{"formula": "trigonal O8 Si2 Sn1 Ti1", "sg": "P3", "case": "P3 order with 50% unlike pairs", "xc": "PBE", "ΔE_f [eV/atom]": -2.47}